{"compound": "K5AuCl4", "space_group": "C2/m", "method": "BSE on r2SCAN", "X-ray linear dichroism (XLD) at the chlorine K edge [Mb]": 0.10, "redshift of the first chlorine K-edge peak from the conduction band onset by the Bethe-Salpeter equation [eV]": -0.7}